| Crystal | System | Theory | Remark | Result |
|---|---|---|---|---|
| amorphous SiO2 with 4.1 OH per nm² | reaction O-H* + Al(iBu)3 → O-Al(iBu)2* + isobutane (Al(iBu)3 = triisobutylaluminium) at a full inhibitor layer of (dimethylamino)trimethylsilane (bound by SiMe3(NMe2) + H* → SiC3H9* + C2H7N; 2.8 per nm²), less one molecule per cell,, 1.45 nm² cell, gas at 10 Pa | transition-state theory on HSE06-D3(BJ)//r2SCAN+rVV10 | not checked against measurements; one patch of a glass that a learned potential made; the slab has a lower form; with estimated vibrations | Arrhenius E_a of the reaction from the adsorbed state at 250 °C 0.70 eV; log10 k_fwd (k_fwd in s⁻¹, adsorbed reactant) at 250 °C 6.3; common logarithm of the rate coefficient for the reverse process (per second) at 250 °C -10.3; Arrhenius activation energy for desorption of the gaseous product at 250 °C 0.30 eV; decadic logarithm of the rate constant for release of the gaseous product from the surface in s⁻¹ at 250 °C 12.4; log10 of the probability of reaction per gas-surface collision at 250 °C -4.4 |
| amorphous HfO2 with 6.7 OH per nm² | reaction O-H* + ZrCp(NMe2)3 → O-Zr(C5H5)(NMe2)2* + HNMe2 (ZrCp(NMe2)3 = (cyclopentadienyl)tris(dimethylamido)zirconium) at a full inhibitor layer of (dimethylamino)trimethylsilane (bound by SiMe3(NMe2) + H* → SiC3H9* + C2H7N; 2.5 per nm²), less one molecule per cell,, 1.19 nm² cell, gas at 10 Pa | transition-state theory on optB88-vdW//r2SCAN+rVV10 | not checked against measurements; a higher saddle may lie on the way; an unconfirmed saddle; one patch of a glass that a learned potential made; with estimated vibrations | Arrhenius E_a of the reaction from the adsorbed state at 250 °C 0.76 eV; log10 k_fwd (k_fwd in s⁻¹, adsorbed reactant) at 250 °C 1.8; common logarithm of the rate coefficient for the reverse process (per second) at 250 °C 6.6; log10 of the probability of reaction per gas-surface collision at 250 °C -4.4 |
| bare TiN(100) surface | reaction Mo(CO)6 → Mo(CO)5* + CO*, cell footprint 1.16 nm², gas pressure set to 10 Pa | transition-state theory on r2SCAN+rVV10 | this method missed its lab check on sticking probabilities; a higher saddle may lie on the way; an unconfirmed saddle | Arrhenius E_a of the reaction from the adsorbed state at 250 °C 0.57 eV; log10 of the forward prefactor in s⁻¹ at 250 °C, with the adsorbed state as the initial state 13.7; log10 k_fwd (k_fwd in s⁻¹, adsorbed reactant) at 250 °C 8.3; common logarithm of the rate coefficient for the reverse process (per second) at 250 °C 0.4; lg(r_f / s⁻¹) per site, reverse reaction excluded, T = 250 °C 4.2 |